* zinc-blende InAs (F-43m), $\mathrm{Hf_{In}}$, 1 in 27: DFT (PBEsol) (remark: doubtful) substitution energy 0.20 eV
* Mg$_3$SnSe$_4$ (I-42m), $\mathrm{Pb_{Sn}}$, 1 in 5: DFT (PBEsol) substitution energy -0.36 eV
* HfP2S6 (Fdd2), Sn substituting for P, 1 in 8: r2SCAN meta-GGA substitution energy 1.70 eV
* WMoSeTe3 (P-6m2), Nb substituting for W (next to 6 Te), 1 in 6: rev-vdW-DF2 substitution energy -0.96 eV
* Zr$_7$As$_4$ (P-1), $\mathrm{Pb_{As}}$ (site 4 of 4), 1 in 16: r2SCAN meta-GGA substitution energy 2.58 eV
* Ca2AgIn (Fm-3m), Au substituting for Ag, 1 in 8: r²SCAN+SOC (remark: doubtful: it includes the strain energy of another functional's geometry) substitution energy -0.89 eV
* wurtzite ZnS (P6$_3$mc), $\mathrm{Ta_{Zn}}$, 1 in 18: SevenNet-l3i5 (machine-learned potential) substitution energy 1.75 eV
* ZrTiSe4 (P2/m), Ru substituting for Ti, 1 in 4: rVV10 substitution energy 2.97 eV